{"compound": "lutetium zirconium cobalt boride (LuZrCo₄B₄)", "space_group": "P4/mmm", "method": "r2SCAN", "magnetization M [μB/atom]": 0.00}